Simulation summary

* HfO2 (amorphous) on WSe2 (monolayer), O dangling bond (backed by two Hf) with F in place of the O (charge 0; 1.4 Å into the amorphous HfO2 from the interface; nearest its centre are F at 0.0 Å, Hf at 2.1 Å and Hf at 2.1 Å) in a stack: PBEsol on HSE06+D3(BJ) geometries (remark: atoms' shifts narrowly missed their lab check; one small model of the interface) initial-state O 1s binding-energy shift caused by the defect (one atom 4.0 Å from the defect's centre, the higher in value of 2 sorts there) 0.00 eV
* GeO2/Ge(001) stack, interstitial H (charge +1; 1.7 Å into the amorphous GeO2 from the interface; nearest its centre are H at 0.0 Å, O at 1.0 Å and O at 1.7 Å) in a stack: PBEsol on HSE06 geometries (remark: atoms' shifts narrowly missed their lab check; one small model of the interface) initial-state O 1s binding-energy shift caused by the defect (one atom 3.6 Å from the defect's centre) 0.35 eV, initial-state O 1s binding-energy shift caused by the defect (one atom 3.7 Å from the defect's centre, the lower in value of 2 sorts there) 0.35 eV, initial-state O 1s binding-energy shift caused by the defect (one atom 3.7 Å from the defect's centre, the higher in value of 2 sorts there) 0.89 eV
* a-Al2O3/bixbyite In2O3(001), O vacancy with added Cl (charge +1; 2.1 Å into the amorphous Al2O3 from the interface; nearest its centre are Cl at 0.0 Å, Al at 2.2 Å and Al at 2.4 Å) in a stack: PBEsol on HSE06 geometries (remark: atoms' shifts narrowly missed their lab check; one small model of the interface; includes a wider rearrangement of the stack) initial-state O 1s binding-energy shift caused by the defect (one atom 3.3 Å from the defect's centre, the lower in value of 2 sorts there) 0.25 eV, initial-state O 1s binding-energy shift caused by the defect (one atom 3.3 Å from the defect's centre, the higher in value of 2 sorts there) 0.31 eV
* Al2O3/cation-terminated In0.5Ga0.5As(001), Ga dangling bond (backed by two As and one O) with Si in place of the Ga (charge +2; 0.9 Å into the In0.5Ga0.5As from the interface; nearest its centre are Si at 0.0 Å, O at 1.6 Å and As at 2.3 Å) in a stack: PBEsol on HSE06 geometries (remark: atoms' shifts narrowly missed their lab check; one small model of the interface; the alloy is an ordered stand-in; includes a wider rearrangement of the stack; the defect has rebonded away from its first site) initial-state O 1s binding-energy shift caused by the defect (one atom 1.6 Å from the defect's centre) 1.00 eV, initial-state As 3d binding-energy shift caused by the defect (one atom 2.3 Å from the defect's centre) 0.55 eV, initial-state As 3d binding-energy shift caused by the defect (one atom 2.4 Å from the defect's centre) 0.90 eV, initial-state Al 2p binding-energy shift caused by the defect (one atom 3.4 Å from the defect's centre) 0.64 eV, initial-state Ga 2p binding-energy shift caused by the defect (one atom 3.5 Å from the defect's centre) 0.46 eV, initial-state In 3d binding-energy shift caused by the defect (one atom 3.8 Å from the defect's centre) 0.56 eV
* all-amorphous HfO2-on-InGaZnO4 stack, interstitial H (charge +1; 1.0 Å into the amorphous InGaZnO4 from the interface; nearest its centre are H at 0.0 Å, O at 1.0 Å and O at 2.0 Å) in a stack: PBEsol on HSE06 geometries (remark: atoms' shifts narrowly missed their lab check; one small model of the interface) initial-state O 1s binding-energy shift caused by the defect (one atom 1.0 Å from the defect's centre) 1.47 eV, initial-state O 1s binding-energy shift caused by the defect (one atom 2.0 Å from the defect's centre) 0.25 eV, initial-state Zn 2p binding-energy shift caused by the defect (one atom 2.3 Å from the defect's centre) 0.46 eV, initial-state O 1s binding-energy shift caused by the defect (one atom 2.4 Å from the defect's centre) 0.37 eV, initial-state In 3d binding-energy shift caused by the defect (one atom 2.5 Å from the defect's centre) 0.26 eV, initial-state Zn 2p binding-energy shift caused by the defect (one atom 2.6 Å from the defect's centre) 0.11 eV
* HfO2/SiO2 on Si0.75Ge0.25(001) strained to Si, Si dangling bond (backed by two Ge and one Si) with added F (charge 0; at the Si0.75Ge0.25/SiO2 interface at the channel's lower face; nearest its centre are F at 0.8 Å, Si at 0.8 Å and Ge at 2.7 Å) in a stack: PBEsol on HSE06 geometries (remark: atoms' shifts narrowly missed their lab check; one small model of the interface; the alloy is an ordered stand-in) initial-state O 1s binding-energy shift caused by the defect (one atom 3.6 Å from the defect's centre) 0.03 eV, initial-state O 1s binding-energy shift caused by the defect (one atom 3.7 Å from the defect's centre) 0.02 eV, initial-state Si 2p binding-energy shift caused by the defect (one atom 3.8 Å from the defect's centre) -0.03 eV, initial-state Si 2p binding-energy shift caused by the defect (one atom 4.1 Å from the defect's centre, the lower in value of 2 sorts there) -0.03 eV, initial-state Si 2p binding-energy shift caused by the defect (one atom 4.1 Å from the defect's centre, the higher in value of 2 sorts there) 0.05 eV, initial-state Si 2p binding-energy shift caused by the defect (one atom 4.2 Å from the defect's centre) 0.04 eV
* SiO2 on unstrained Si0.75Ge0.25(001), Ge dangling bond (backed by two Si and one Ge) (charge -1; 1.0 Å into the Si0.75Ge0.25 from the interface; nearest its centre are Ge at 0.0 Å, Si at 2.4 Å and Si at 2.5 Å) in a stack: PBEsol on HSE06 geometries (remark: atoms' shifts narrowly missed their lab check; one small model of the interface; the alloy is an ordered stand-in) initial-state O 1s binding-energy shift caused by the defect (one atom 4.0 Å from the defect's centre) -0.31 eV, initial-state Si 2p binding-energy shift caused by the defect (one atom 4.0 Å from the defect's centre) -0.34 eV, initial-state Si 2p binding-energy shift caused by the defect (one atom 4.1 Å from the defect's centre, the lower in value of 2 sorts there) -0.35 eV, initial-state Si 2p binding-energy shift caused by the defect (one atom 4.1 Å from the defect's centre, the higher in value of 2 sorts there) -0.23 eV
* all-amorphous ZrO2-on-Al2O3 stack, interstitial H (charge -1; 2.0 Å into the amorphous ZrO2 from the interface; nearest its centre are H at 0.0 Å, Zr at 2.0 Å and Zr at 2.0 Å) in a stack: PBEsol on HSE06 geometries (remark: atoms' shifts narrowly missed their lab check; one small model of the interface) initial-state O 1s binding-energy shift caused by the defect (one atom 3.6 Å from the defect's centre) -0.17 eV, initial-state Zr 3d binding-energy shift caused by the defect (one atom 3.7 Å from the defect's centre) -0.15 eV, initial-state Al 2p binding-energy shift caused by the defect (one atom 3.7 Å from the defect's centre) -0.11 eV
* SiO2 on strained Si0.5Ge0.5(001) lattice-matched in plane to Si, interstitial H (charge -1; 2.0 Å into the amorphous SiO2 from the interface; nearest its centre are H at 0.0 Å, Si at 1.5 Å and O at 2.4 Å) in a stack: PBEsol on HSE06 geometries (remark: atoms' shifts narrowly missed their lab check; one small model of the interface; the alloy is an ordered stand-in) initial-state O 1s binding-energy shift caused by the defect (one atom 2.6 Å from the defect's centre, the higher in value of 2 sorts there) -0.14 eV, initial-state Ge 2p binding-energy shift caused by the defect (one atom 2.6 Å from the defect's centre) -1.22 eV, initial-state Si 2p binding-energy shift caused by the defect (one atom 2.9 Å from the defect's centre) -0.23 eV, initial-state O 1s binding-energy shift caused by the defect (one atom 2.9 Å from the defect's centre) -0.37 eV, initial-state Si 2p binding-energy shift caused by the defect (one atom 3.0 Å from the defect's centre) -0.48 eV, initial-state O 1s binding-energy shift caused by the defect (one atom 3.3 Å from the defect's centre) -0.32 eV
* Al2O3-covered GaN(0001), N vacancy with added O (charge +1; 1.5 Å into the GaN from the interface at the Ga face (0001) of GaN; nearest its centre are O at 0.0 Å, Ga at 2.0 Å and Ga at 2.0 Å) in a stack: PBEsol on HSE06 geometries (remark: atoms' shifts narrowly missed their lab check; one small model of the interface; the glass has partly ordered) initial-state O 1s binding-energy shift caused by the defect (one atom 3.2 Å from the defect's centre) 0.51 eV
* all-amorphous Al2O3-on-In3GaZn2O8 stack, In vacancy with added 2 H (charge -1; 2.0 Å into the amorphous In3GaZn2O8 from the interface; nearest its centre are H at 1.2 Å, H at 1.3 Å and O at 1.9 Å) in a stack: PBEsol on HSE06 geometries (remark: atoms' shifts narrowly missed their lab check; one small model of the interface) initial-state O 1s binding-energy shift caused by the defect (one atom 4.1 Å from the defect's centre) -0.06 eV
* all-amorphous HfO2-on-InGaZn4O7 stack, O vacancy with added N (charge +2; spin moment 1 μB; 0.6 Å into the amorphous HfO2 from the interface; nearest its centre are N at 0.0 Å, O at 1.4 Å and Ga at 2.0 Å) in a stack: PBEsol on HSE06 geometries (remark: atoms' shifts narrowly missed their lab check; one small model of the interface; includes a wider rearrangement of the stack) initial-state O 1s binding-energy shift caused by the defect (one atom 1.4 Å from the defect's centre) 3.16 eV, initial-state Ga 2p binding-energy shift caused by the defect (one atom 2.0 Å from the defect's centre) 0.39 eV, initial-state Hf 4f binding-energy shift caused by the defect (one atom 2.3 Å from the defect's centre) -0.13 eV, initial-state O 1s binding-energy shift caused by the defect (one atom 2.8 Å from the defect's centre, the 4th highest in value of 4 sorts there) -0.21 eV, initial-state O 1s binding-energy shift caused by the defect (one atom 2.8 Å from the defect's centre, the 3rd highest in value of 4 sorts there) 0.06 eV, initial-state O 1s binding-energy shift caused by the defect (one atom 2.8 Å from the defect's centre, the 2nd highest in value of 4 sorts there) 0.34 eV
* metal-insulator-metal stack of monoclinic (010) HfO2 with (001) TiN electrodes and an additional oxygen dose of 7.5 × 10¹⁴ atoms/cm², N on O's site (1.5 Å into the monoclinic HfO2(010) from the electrode's outer plane; nearest its centre are N at 0.0 Å, Ti at 1.8 Å and Ti at 2.0 Å) in a stack: PBEsol on r²SCAN geometries (remark: atoms' shifts narrowly missed their lab check; one small model of the interface; includes a wider rearrangement of the stack) initial-state O 1s binding-energy shift caused by the defect (one atom 3.0 Å from the defect's centre, the higher in value of 2 sorts there) 0.17 eV, initial-state N 1s binding-energy shift caused by the defect (one atom 3.1 Å from the defect's centre) -0.05 eV, initial-state O 1s binding-energy shift caused by the defect (one atom 3.2 Å from the defect's centre) -0.01 eV, initial-state Hf 4f binding-energy shift caused by the defect (one atom 3.2 Å from the defect's centre) -0.10 eV
* all-amorphous HfO2-on-In3GaZn2O8 stack, O vacancy with 2 Al in place of 2 Hf beside it (charge 0; 1.1 Å into the amorphous HfO2 from the interface; nearest its centre are O at 1.0 Å, Al at 1.4 Å and O at 1.4 Å) in a stack: PBEsol on HSE06 geometries (remark: atoms' shifts narrowly missed their lab check; one small model of the interface; includes a wider rearrangement of the stack; atoms move off their sites) initial-state O 1s binding-energy shift caused by the defect (one atom 3.0 Å from the defect's centre, the higher in value of 2 sorts there) -0.22 eV, initial-state O 1s binding-energy shift caused by the defect (one atom 3.1 Å from the defect's centre) -0.19 eV, initial-state Zn 2p binding-energy shift caused by the defect (one atom 3.4 Å from the defect's centre) 0.94 eV, initial-state O 1s binding-energy shift caused by the defect (one atom 3.5 Å from the defect's centre) -0.55 eV, initial-state O 1s binding-energy shift caused by the defect (one atom 3.7 Å from the defect's centre) 0.53 eV, initial-state Hf 4f binding-energy shift caused by the defect (one atom 3.7 Å from the defect's centre) 0.00 eV
* SiO2/4H-SiC(11-20), O vacancy (charge 0; 3.9 Å into the amorphous SiO2 from the interface; nearest its centre are Si at 1.3 Å, Si at 1.4 Å and O at 2.2 Å) in a stack: PBEsol on HSE06 geometries (remark: atoms' shifts narrowly missed their lab check; one small model of the interface) initial-state O 1s binding-energy shift caused by the defect (one atom 2.6 Å from the defect's centre) -0.01 eV, initial-state O 1s binding-energy shift caused by the defect (one atom 2.8 Å from the defect's centre) 0.05 eV, initial-state O 1s binding-energy shift caused by the defect (one atom 3.4 Å from the defect's centre) 0.03 eV, initial-state Si 2p binding-energy shift caused by the defect (one atom 3.4 Å from the defect's centre) 0.05 eV, initial-state Si 2p binding-energy shift caused by the defect (one atom 3.8 Å from the defect's centre) 0.18 eV, initial-state Si 2p binding-energy shift caused by the defect (mean over 2 atoms 3.9 Å from the defect's centre) -0.03 eV
* monoclinic HfO2(010) between platinum(111) electrodes, F on O's site (2.4 Å into the monoclinic HfO2(010) from the electrode's outer plane; nearest its centre are F at 0.0 Å, Hf at 2.1 Å and Hf at 2.3 Å) in a stack: PBEsol on r²SCAN geometries (remark: atoms' shifts narrowly missed their lab check; one small model of the interface) initial-state O 1s binding-energy shift caused by the defect (one atom 3.6 Å from the defect's centre, the lower in value of 2 sorts there) 0.05 eV, initial-state O 1s binding-energy shift caused by the defect (one atom 3.6 Å from the defect's centre, the higher in value of 2 sorts there) 0.13 eV, initial-state Hf 4f binding-energy shift caused by the defect (one atom 3.6 Å from the defect's centre) 0.10 eV